Simulation summary

When V_O–2H complex near the interface of a-HfO2 on a-SiO2 (distance from interface 1 into the amorphous SiO2: 0.8 Å) is calculated with DFT-r2SCAN (remark: one site in one model; not checked against measurements), the DFT reaction energy of passivation against H2 molecules, E_F at mid-gap in amorphous HfO2 (negative values exothermic) is 0.40 eV.
We ran HISS on Ti on Si's site with added H near the interface of Si4O5N2 on Si(001) (3.1 Å into the Si from interface 1) (remark: one site in one model; not checked against measurements) and found that its passivation reaction energy ΔE_r (products minus reactants, H2 molecules as the atom reservoir, E_F at mid-gap of Si) is -0.12 eV.
When an O vacancy with added H near the interface of Al2O3 on In-terminated InAs(001) (0.4 Å into the amorphous Al2O3 from interface 1, the upper cation-terminated (001) face of InAs against Al2O3) is calculated with DFT-HSE06 (remark: one site in one model; includes a wider rearrangement of the stack; a lower structure may be missing; not checked against measurements), the passivation reaction energy relative to H2 molecules, with the Fermi level at InAs midgap (negative if exothermic) is -0.08 eV.
We ran HISS on Si on Ga's site with added H near the interface of Si3N4 on the polar faces of GaN (at a depth of 5.9 Å in GaN, measured from interface 1 between its Ga face (0001) and Si3N4) (remark: one site in one model; the passivant doesn't stay bonded at the defect; not checked against measurements) and found that its passivation reaction energy relative to H2 molecules, with the Fermi level at GaN midgap (negative if exothermic) is 1.10 eV.
We ran HISS on a Ge vacancy with added H near the interface of pseudomorphic Si0.5Ge0.5 on Si(001) (Si0.5Ge0.5 side of interface 1, d = 3.5 Å) (remark: one site in one model; not checked against measurements) and found that its passivation reaction energy relative to H2 molecules, with the Fermi level at Si0.5Ge0.5 midgap (negative if exothermic) is -0.85 eV.
When a Si vacancy with added 3 H near the interface of SiO2 on 4H-SiC(11-20) (d = 2.3 Å into 4H-SiC from interface 1) is calculated with DFT-r2SCAN (remark: one site in one model; the defect moves or rebonds away from this site; its rebonding leaves an atom further out short of a bond; not checked against measurements), the energy change on passivation with the atomic chemical potential set by H2 molecules and the Fermi level at the center of the 4H-SiC bandgap (negative if energy is released) is -4.26 eV.
When a complex of one oxygen vacancy and 2 hydrogen atoms near the interface of SiO2 on GaN(1-100) (distance from interface 1 into the amorphous SiO2: 0.7 Å) is calculated with DFT-HSE06 (remark: one site in one model; includes a wider rearrangement of the stack; not checked against measurements), the passivation reaction energy relative to H2 molecules, with the Fermi level at GaN midgap (negative if exothermic) is -1.26 eV.
When C_O with added H near the a-SiO2/a-InGaZnO4 interface (distance from interface 1 into the amorphous InGaZnO4: 4.0 Å) is calculated with DFT-HSE06 (remark: one site in one model; includes a wider rearrangement of the stack; an unsure charge correction; the passivant doesn't stay bonded at the defect; not checked against measurements), the DFT reaction energy of passivation against H2 molecules, E_F at mid-gap in amorphous InGaZnO4 (negative values exothermic) is -1.94 eV.
We ran HISS on N_O with added H near the a-Al2O3/a-In3GaZn2O8 interface (distance from interface 1 into the amorphous In3GaZn2O8: 6.9 Å) (remark: one site in one model; includes a wider rearrangement of the stack; an unsure charge correction; its depth differs with its charge; not checked against measurements) and found that its DFT reaction energy of passivation against H2 molecules, E_F at mid-gap in amorphous In3GaZn2O8 (negative values exothermic) is -2.31 eV.
When a regular Sn-Al bond with added 2 H near the interface of amorphous Al2O3 on SnO(001) (SnO side of interface 1, d = 0.7 Å) is calculated with r2SCAN+rVV10 (remark: one site in one model; the passivant doesn't stay bonded at the defect; the defect moves or rebonds away from this site; not checked against measurements), the passivation reaction energy relative to H2 molecules, with the Fermi level at SnO midgap (negative if exothermic) is -0.32 eV.
We ran DFT-r2SCAN on an N dangling bond (backed by two Si) with added H near the interface of Si3N4 on Si(001) (0.1 Å into the amorphous Si3N4 from interface 2) (remark: one site in one model; a lower structure may be missing; not checked against measurements) and found that its passivation reaction energy ΔE_r (products minus reactants, H2 molecules as the atom reservoir, E_F at mid-gap of Si) is -1.74 eV.